Calculated properties

Formula; Symmetry; System; Theory; Result; lab value
TiWN; C2/m, #12; -; SevenNet-0 (machine-learned potential); lowest zone-center optical phonon frequency (negative if imaginary) 113.6 1/cm; -
monoclinic nitrogen dioxide; -; at 6 GPa; HSE06+D3; lowest zone-center optical phonon frequency (negative if imaginary) 74.42 1/cm; -
Ti3TeO5; P31m, #157; -; r2SCAN+D3(BJ); lowest zone-center optical phonon frequency (negative if imaginary) 90.20 1/cm; -
RhCaGeSi2; I4mm, #107; -; HSEsol; lowest zone-center optical phonon frequency (negative if imaginary) 119.6 1/cm; -
Hg2CuBS4; I-4, #82; +1.5% uniaxial strain along [100]; PET-OMat-S (machine-learned potential); lowest zone-center optical phonon frequency (negative if imaginary) 33.53 1/cm; -
scheelite-type yttrium orthovanadate; I4_1/a, #88; -; r2SCAN+D3(BJ); "lowest zone-center optical phonon frequency (negative if imaginary) 153.6 1/cm; mean high-frequency relative permittivity 4.617; isotropically averaged refractive index n(λ → ∞) 2.149; birefringence (ne − no) -0.092"; "YVO4 (I41/amd): refractive index = 1.97 (at 800 nm); YVO4 (tetragonal, I41/amd): size of the birefringence = 0.23 (single crystal, at 589 nm)"
VMgCaI6; P312, #149; -1% biaxial strain in the (0001) plane; HSE06+D3; lowest zone-center optical phonon frequency (negative if imaginary) 46.30 1/cm; -
Cu3Ir2Pt; P-6m2, #187; +2.25% biaxial strain in the (0001) plane; HSE; lowest zone-center optical phonon frequency (negative if imaginary) 40.43 1/cm; -
MoZnN2; P6_3/mmc, #194; -0.75% biaxial strain in the (10-10) plane; r²SCAN; lowest zone-center optical phonon frequency (negative if imaginary) 76.62 1/cm; -
Ta2CuAs4; P-4m2; -; MACE-MPA-0 (machine-learned potential); lowest zone-center optical phonon frequency (negative if imaginary) 53.19 1/cm; -
lithium hexafluorotitanate (Li2TiF6); P-31m, #162; -; SevenNet-0 (machine-learned potential); lowest zone-center optical phonon frequency (negative if imaginary) 151.3 1/cm; -
GaMg2PN4; Pmn2_1, #31; -0.8% biaxial strain in the (001) plane; r2SCAN+D3(BJ); "lowest zone-center optical phonon frequency (negative if imaginary) 155.9 1/cm; mean high-frequency relative permittivity 4.317; isotropically averaged refractive index n(λ → ∞) 2.078"; -
LaBaS2F; P4/nmm, #129; +1% biaxial strain in the (100) plane, other dimensions held; r²SCAN; lowest zone-center optical phonon frequency (negative if imaginary) 17.85 1/cm; -
full-Heusler TiFe2Ge; Fm-3m; -; LDA; lowest zone-center optical phonon frequency (negative if imaginary) 260.8 1/cm; -
Cs2SeN2; R-3m; -; LDA; lowest zone-center optical phonon frequency (negative if imaginary) 65.53 1/cm; -
Cu2ZnSnS4; I-4; +1.2% biaxial strain in the (001) plane; GGA-PBEsol; lowest zone-center optical phonon frequency (negative if imaginary) 76.49 1/cm; -